* RhCu (space group Pmma): DFT-LDA magnetic moment per atom 0.06 μ_B/atom
* Li4PH (space group I41/a): GGA-PBE formation energy from the elements -0.54 eV/atom
* MoRe (space group Cmm2), at 3 GPa: GGA-PBEsol density of states within about 0.2 eV of the Fermi energy 0.907 states/eV per atom
* AlGa5P6 (space group P3m1): r2SCAN+rVV10 average electron effective mass 0.32 m₀
* NaLiNb2O6 (space group R3), -1.6% biaxial strain in the (11-20) plane: GGA-PBE calculated min. direct gap 3.127 eV
* α-molybdenum diboride, -3% biaxial strain in the (0001) plane, other dimensions held: GGA-PBEsol (remark: without LO-TO splitting) ω_max(Γ) 991 cm^-1
* YZn (space group Pm-3m), on the lattice of MgY: GGA-PBEsol mean nearest-neighbor separation 3.254 Å, mean bond length between the Zn site and its 8 nearest neighbours 3.254 Å
* Mo6C5 (space group C2/m), -0.8% biaxial strain in the (001) plane: GGA-PBE calculated band gap Eg 0.00 eV
* Mn3CsAs5O19 (space group Cm): r²SCAN magnetic moment per atom 0.32 μ_B/atom
* V8NiCo3 (space group Pm-3m): PET-OMat-S (machine-learned potential) min. optical phonon freq. at Γ (imag. as negative) -56.53 cm^-1
* SnCSi6 (space group R3m): DFT-LDA formation energy from the elements 0.27 eV/atom
* HgSrBaAs2 (space group P3m1), +4.5% uniaxial strain along [1-100]: GGA-PBEsol unit-cell edge length a 4.743 Å, c-axis length 7.975 Å, ρ 6.348 g cm⁻³, mean nearest-neighbor separation 3.004 Å, shortest Sr–X distance (X in the first shell) 3.049 Å, longest Sr bond length in the first coordination shell 3.793 Å
* Ga3Al2N5 (space group I-4m2), +2% uniaxial strain along [100], other dimensions held: GGA-PBE ΔE vs. the undeformed cell 4.419 meV/atom, σ (uniaxial, tension positive) 6.768 GPa
* dicalcium germanide (Ca2Ge) (space group P6_3/mmc): SevenNet-0 (machine-learned potential) formation energy from the elements -0.56 eV/atom
* VLi6KO6 (space group R-3m): r²SCAN magnetic moment per atom 0.00 μ_B/atom
* WTi (space group P2_1/m), +1.5% biaxial strain in the (001) plane: PET-MAD-S 1.6 (machine-learned potential) (remark: without LO-TO splitting) ω_max(Γ) 254 cm^-1
* NiRu3Si8 (space group Pm-3m): GGA-PBE density of states within about 0.4 eV of the Fermi energy 0.456 states/eV per atom
* AuInCu6S4 (space group R-3): GGA-PBE (remark: doubtful) density of states within about 0.4 eV of the Fermi energy 0.220 states/eV per atom
* ordered GaSe0.75S0.25, two-dimensional structure, +1% biaxial strain in its plane: GGA-PBEsol mean nearest-neighbor separation 2.416 Å, separation of the outermost nuclei along the surface normal 4.831 Å, shortest S–X distance (X in the first shell) 2.372 Å, longest S bond length in the first coordination shell 2.372 Å
* GaInSc2O6 (space group R3), +1.5% uniaxial strain along [1-100]: r²SCAN ΔE vs. the undeformed cell 1.717 meV/atom, σ (uniaxial, tension positive) 3.204 GPa
* diamond cubic tin, at 0.5 GPa: PBEsol+SOC calculated band gap Eg 0.00 eV [experiment: Sn (α, Fd-3m) at ambient pressure: band gap = 0.0 eV (300 K)]
* YScF6 (space group P-3m1): mBJ (remark: doubtful) orientationally averaged effective hole mass (harmonic average) 3.140 m₀
* PbBF4I (space group F-43m): PET-MAD-S 1.6 (machine-learned potential) formation energy from the elements -2.43 eV/atom
* Mo2SeTe3 (space group P-6m2), -3% biaxial strain in the (0001) plane: WC (remark: doubtful: the gap is so narrow that the bands may be crossed or inverted) calculated min. direct gap 0.573 eV